DFT results

uncovered (100) face of copper, O atom (bonded to C, and to Cu of the surface) of intact adsorbed HCOOH, coverage = 0.99/nm2; r²SCAN+rVV10; bond length O-C 1.22 Å; bond length O-Cu (to the surface) 2.08 Å; height above the adsorbate-free surface's top heavy atom 2.2 Å
(101) face of alpha-cristobalite SiO2 carrying 4.9 hydroxyls per square nanometre as single silanols, O atom (in C2H6AlO; bonded to C and Al; accepting an H bond from O) of the adsorbed product of the step O-AlMe2* + N2O → O-AlMe(OMe)* + N2 (earlier: AlMe3 monomer binds at O-H and loses Me as CH4), coverage = 0.61/nm2; r²SCAN+rVV10 (remark: the product may have lower forms); bond length O-C 1.42 Å; bond length O-Al 1.74 Å; hydrogen-bond length from H to its acceptor (accepted from O) 1.57 Å; height above the adsorbate-free surface's top heavy atom 1.2 Å
hydroxylated anatase TiO2(001) surface (4.7 terminal OH/nm²), O atom (bonded to C and Hf, and to Ti of the surface; one of 3 alike) of intact adsorbed Hf(OMe)4, coverage = 0.78/nm2; r²SCAN+rVV10 (remark: the real surface's full reconstruction is left out); bond length O-C 1.41 Å; bond length O-Hf 2.12 Å; bond length O-Ti (to the surface) 2.07 Å; height above the adsorbate-free surface's top heavy atom 0.3 Å
clean Cu2O(111) surface, O atom (bonded to C, and to Cu of the surface) of intact adsorbed HCOOH, coverage = 0.81/nm2; r²SCAN+rVV10 (remark: another termination may be more stable; the surface is metastable, as it has a lower form; partly dissociated, with a bond stretched by over 18%; includes a rearrangement of the slab); bond length O-C 1.25 Å; bond length O-Cu (to the surface) 1.85 Å; height above the adsorbate-free surface's top heavy atom 1.3 Å
amorphous Al2O3 with a surface OH density of 7.2 nm⁻², O atom (bonded to C and Si, and to Al of the surface) of intact adsorbed Si(OEt)4, coverage = 0.45/nm2; r²SCAN+rVV10 (remark: one small patch, and a learned potential made the glass; the surface is metastable, as it has a lower form); bond length O-C 1.48 Å; bond length O-Si 1.67 Å; bond length O-Al (to the surface) 2.03 Å; height above the adsorbate-free surface's top heavy atom 0.1 Å
(OH + H)/Si(100)-(2×1) (one pair per dimer, all OH on one side of the row), O atom (in C4H12O4Ti; bonded to C and Ti, and to Si of the surface) of reacted Ti(OMe)4 (turned into C4H13O5Ti (with OH from the slab, on Si)), coverage = 0.85/nm2; r²SCAN+rVV10 (remark: the surface is metastable, as it has a lower form; other products may be lower); bond length O-C 1.44 Å; bond length O-Ti 2.16 Å; bond length O-Si (to the surface) 1.71 Å; height above the adsorbate-free surface's top heavy atom 0.0 Å
hydroxylated m-HfO2(-111) with 2.3 terminal OH, 2.3 bridging OH and 2.3 H2O per nm², O atom (bonded to C, and to Hf of the surface; accepting an H bond from O) of intact adsorbed acetylacetone (enol), coverage = 0.76/nm2; r²SCAN+rVV10 (remark: at best metastable, as a reacted form is lower); bond length O-C 1.26 Å; bond length O-Hf (to the surface) 2.24 Å; hydrogen-bond length from H to its acceptor (accepted from O) 1.77 Å; height above the adsorbate-free surface's top heavy atom 0.3 Å
uncovered (0001) face of ruthenium, O atom (bonded to C, and to Ru of the surface; one of 2 alike) of intact adsorbed Co(CO)3(NO), coverage = 0.99/nm2; r²SCAN+rVV10 (remark: partly dissociated, with a bond stretched by over 18%); bond length O-C 1.22 Å; bond length O-Ru (to the surface) 2.24 Å; height above the adsorbate-free surface's top heavy atom 2.2 Å